With rigid-ion Morse (force field), we obtain for Ruddlesden-Popper Sr3Fe2O6 in I4/mmm, No. 139 (shear strain of +4.5% between the [001] and [110] directions) (remark: not the ground state; without LO-TO splitting) a maximum zone-center phonon frequency (no LO-TO splitting) of 644 1/cm. Calculations on AgBiW2O8 in P-1, No. 2 with HSE (remark: without LO-TO splitting) yield a maximum zone-center phonon frequency (no LO-TO splitting) of 915 1/cm. With GGA-PBEsol, we obtain for KCuO in Cmcm, No. 63 (remark: without LO-TO splitting) a maximum zone-center phonon frequency (no LO-TO splitting) of 623 1/cm. Calculations on Hf2NbRh6Zn3 in Immm with MACE-MPA-0 (machine-learned potential) (remark: without LO-TO splitting) yield a maximum zone-center phonon frequency (no LO-TO splitting) of 204 1/cm.